Q: What does PBEsol ΔSCF on r2SCAN+rVV10 geometries give for a surface Ru atom (bonded to O and 9 Ru, and to Cl of the adsorbate; 1.1 Å below the adsorbate-free surface's top heavy atom; one of 2 alike) beside reacted SOCl2 (split into OS (on Ru) and 2 × Cl (on Ru)) on Ru(0001) with a quarter monolayer of atomic oxygen adsorbed at hcp hollows in a (2×2) arrangement (coverage 0.99 per nm²) (remark: other products may be lower)?
A: The core-level Ru 3d5/2 binding energy (from the Fermi level, calibrated to one measured line) is 280.12 eV and the core-level Ru 3d5/2 binding-energy shift (relative to the substrate's own line) is 0.13 eV.